Calculated properties

r2SCAN+D4 predicts that AgScSe2 (R-3m, rhombohedral) (remark: the crystal is unstable) has an energy required to release solid Se of 0.12 eV/atom.
r2SCAN+rVV10 predicts that TlAlSe2 (I4/mcm) has an energy required to release solid Se of 1.76 eV/atom and a first-stage gravimetric selenium release capacity of 40.6 %.
r2SCAN+rVV10 gives NaInSe2 (R-3m, rhombohedral) an energy required to release solid Se of 1.29 eV/atom and a first-stage gravimetric selenium release capacity of 13.4 %.
r²SCAN gives NaYSe2 (P2/m, monoclinic) an energy required to release solid Se of 3.97 eV/atom and a first-stage gravimetric selenium release capacity of 29.3 %.